Simulation summary

Compound	Case	Theory	Remark	Infrared intensity per cell, sum of the two in-plane polarizations [km/mol]
amorphous SiO2 surface model (OH coverage = 4.1 nm⁻²)	band of the bend of OH bonded to Si (mixed with the Si-O stretch of OH bonded to Si; motion of the slab's own bonds; one mode per cell) at the reacting site after the step O-H* + (O)2HfCl2* → (O)3HfCl* + HCl (earlier: HfCl4 binds at O-H and loses Cl as HCl, then the grafted group loses Cl as HCl to another O-H), simulation cell of 1.5 nm²	DFT-PBEsol	not checked against measurements; one small patch, and a learned potential made the glass; the product may have lower forms; less sure, as it couples to atoms that were held; rough, from few k-points	270